HfTi2Se, (110) film, about 10 Å thick (on the ordered crystal's own axes), with Mn for the outermost Ti / r2SCAN (remark: doubtful) / computed band gap 0.00 eV